Calculated properties

Au8Sc7CrS16 (R-3m)
functional: r²SCANh
computed band gap: 2.00 eV

Hf6Co7Al16 (Fm-3m)
functional: r²SCAN+rVV10
volume: 14.5 Å³/atom

CdBeTe2 (Pna21), Li on Be's site
functional: the study of a defect (r²SCAN+rVV10, against HSE06's band edges, with one trapped carrier's self-interaction removed)
dopant's formation energy in mid-gap: -0.23 eV

monoclinic TlAsO2 (Cc, no. 9)
functional: vdW-DF-cx
magnetic moment: 0.00 μB/atom

orthorhombic intermetallic La2Ni3Zn(111) surface (Fmmm, no. 69)
functional: RPBE
adsorption energy of COOH by RPBE: -1.60 eV
adsorption energy of HCOO by RPBE: -2.76 eV
adsorption energy of COOH less that of HCOO by RPBE: 1.154 eV

Ca2LaGeN (P4/mmm), (100) surface
functional: r²SCAN+rVV10
surface energy: 1.11 J/m2

monoclinic cadmium zinc sulfide Cd2ZnS3 (Cc, no. 9)
functional: derived from a search for surface states (r²SCAN+rVV10)
remark: may differ on a face or cut of like energy
share of the crystal's semilocal gap that the face keeps: 100 %

hexagonal rubidium scandium telluride RbSc3Te4(0001) surface (P63/mmc, no. 194)
functional: r²SCAN
work function: 1.85 eV

tetragonal scandium zirconium antimonide ScZr2Sb (P42/mmc, no. 131)
functional: GGA-PBEsol
density: 6.78 g/cm³
energy above competing phases: 114 meV/atom
states at Fermi level: 1.02 per eV per atom

Ag2HgSnTe2Se2 (C2), neutral Ag vacancy
functional: r²SCAN+rVV10
change of the net moment by a vacancy: 0.00 μB

orthorhombic intermetallic HfGa (Pnma, no. 62)
functional: GGA-PBEsol
density: 11.37 g/cm³
energy above competing phases: -26 meV/atom
states at Fermi level: 0.48 per eV per atom

orthorhombic tungsten cobalt boride W3CoB3(130) surface (Cmcm, no. 63)
functional: the study of adsorption in HSE06+D4 (starting from r²SCAN's structures)
adsorption energy of O by HSE06+D4: -1.64 eV